Within PBEsol+SOC, C6H18Cr2N12 [R-3] (at 1 GPa) is found to have a largest atomic spin magnetic moment of 2.905 μ_B and a maximum on-site orbital magnetic moment (absolute value) of 0.024 μ_B. Within HISS, Mn2MoN (manganese molybdenum nitride) [No. 160] (-1% isotropic strain within the (11-20) plane) is found to have a largest atomic spin magnetic moment of 3.024 μ_B. NiB2O4 [No. 15] (AFM ↑↓↑↓) was studied in GGA-PBEsol, where its largest atomic spin magnetic moment equals 1.582 μ_B and its total energy relative to the ferromagnetically initialised calculation equals -0.492 meV per Ni atom. MgVF6 (magnesium vanadium fluoride) [No. 12] (+2% isotropic strain within the (100) plane) was studied in HISS, where its largest atomic spin magnetic moment equals 0.833 μ_B. Within HSE06, Cu2GaMnSe4 (copper gallium manganese selenide) [No. 40] (remark: not the ground state) is found to have a largest atomic spin magnetic moment of 4.361 μ_B. AgFeO2 (silver iron oxide) [No. 194] (spin-parallel state) was studied in r²SCAN, where its largest atomic spin magnetic moment equals 3.840 μ_B. Within PBEsol+SOC, Li2ReCl6 (lithium rhenium chloride) [No. 162] (with the lattice vectors of Li2ReBr6) is found to have a largest atomic spin magnetic moment of 2.225 μ_B and a maximum on-site orbital magnetic moment (absolute value) of 0.086 μ_B. Within HSE06, Ca2Ti2As2OCl2 [No. 139] (+1.5% isotropic strain within the (001) plane) is found to have a largest atomic spin magnetic moment of 0.888 μ_B. BaSrMnZn2As2O2 [I4mm] (-0.5% biaxial strain in the (001) plane) was studied in BEEF-vdW, where its largest atomic spin magnetic moment equals 4.218 μ_B. BaCoSe2O8 [No. 148] (spin spiral, turn angle 120°) was studied in HSE06, where its largest atomic spin magnetic moment equals 2.728 μ_B and its ΔE with respect to the parallel-spin start equals 1.367 meV per Co atom. CaCrF6 [R-3] was studied in LDA+U, where its largest atomic spin magnetic moment equals 1.728 μ_B. Within r²SCAN, GdOF [No. 67] is found to have a largest atomic spin magnetic moment of 6.752 μ_B.